DFT results

Within PET-OMat-S (machine-learned potential), MgLuIn3Tl3 (space group P-4m2) (+1% biaxial strain in the (001) plane, other dimensions held) is found to have an energy relative to the unstrained structure of 1.399 meV per atom and an average of the two in-plane principal stresses (tension taken as positive) of 0.812 GPa. Within MACE-MPA-0 (machine-learned potential), Zr2SrBaO6 (space group Amm2, orthorhombic) (+1.5% axial strain along [010] at fixed cross-section) is found to have an energy relative to the unstrained structure of 2.656 meV per atom and a uniaxial normal stress (compression negative) of 3.683 GPa. Al2Ga6P7As (space group P3m1, trigonal) ((0001) in-plane biaxial strain of +1.5%) was studied in PET-OMat-S (machine-learned potential), where its energy relative to the unstrained structure equals 5.269 meV per atom and its average of the two in-plane principal stresses (tension taken as positive) equals 2.547 GPa. Within PBEsol, Sc4InN5 (space group R-3m) (+1.6% biaxial strain in the (0001) plane) is found to have an energy relative to the unstrained structure of 8.358 meV per atom and an average of the two in-plane principal stresses (tension taken as positive) of 7.199 GPa. β-Si3N4 (shear strain of +1.5% between the [11-20] and [1-100] directions) was studied in SevenNet-0 (machine-learned potential), where its energy relative to the unstrained structure equals 0.813 meV per atom and its τ equals 1.650 GPa. Ta5V3N8 (space group Fmm2) (+3.38% shear strain between [001] and [100]) was studied in MACE-MPA-0 (machine-learned potential), where its energy relative to the unstrained structure equals 2.959 meV per atom and its τ equals 2.776 GPa. Within MACE-MPA-0 (machine-learned potential), chalcopyrite CuAlS2 (space group I-42d) (+3% uniaxial strain along [100]) is found to have an energy relative to the unstrained structure of 2.762 meV per atom and a uniaxial normal stress (compression negative) of 1.602 GPa. Within EAM (force field), WTa (space group P2/m, monoclinic) (+1% axial strain along [100] at fixed cross-section) is found to have an energy relative to the unstrained structure of 2.076 meV per atom and a uniaxial normal stress (compression negative) of 3.895 GPa. CaSr3Se4 (space group Cmmm, orthorhombic) ((001) in-plane biaxial strain of -0.8%) was studied in PBE, where its energy relative to the unstrained structure equals 1.281 meV per atom and its average of the two in-plane principal stresses (tension taken as positive) equals -0.717 GPa. H2CdO2 (space group Cm, monoclinic) (+2% axial strain along [100] at fixed cross-section) was studied in LDA, where its energy relative to the unstrained structure equals 0.794 meV per atom and its uniaxial normal stress (compression negative) equals 1.890 GPa. Within r2SCAN, Ni3Sn2Bi2 (space group C2/m) (-3% biaxial strain in the (010) plane) is found to have an energy relative to the unstrained structure of 16.21 meV per atom and an average of the two in-plane principal stresses (tension taken as positive) of -4.862 GPa. Al6CuPt2Ti3 (space group Imm2, orthorhombic) ((010) in-plane biaxial strain of +2%) was studied in EAM (force field), where its energy relative to the unstrained structure equals 3.805 meV per atom and its average of the two in-plane principal stresses (tension taken as positive) equals 1.744 GPa.